Calculated properties

Within r2SCAN+SOC, SnSiGe₂ (space group Fmm2) is found to have a calculated Eg of 0.00 eV.

Ag2Al (space group C2/c) (on the lattice of Ag2In) was studied in HSE, where its calculated Eg equals 0.00 eV.

Within WC, HfZnAl₂ (space group Cmmm) is found to have a calculated Eg of 0.00 eV.

Within r²SCAN, W₃Li₂ (space group I4/mmm) is found to have a calculated Eg of 0.00 eV.

Within GGA-PBEsol, TiMo₅ (space group P1̄) is found to have a calculated Eg of 0.00 eV.

InSbTeSSe (space group Pm) was studied in SCAN+rVV10, where its calculated Eg equals 0.52 eV.

Cs₃NaAu₄ (space group Pm3̄m) was studied in HSE, where its calculated Eg equals 1.38 eV.

SnSiO₄ (space group Cmmm) was studied in rMS-RPBEl, where its calculated Eg equals 2.29 eV.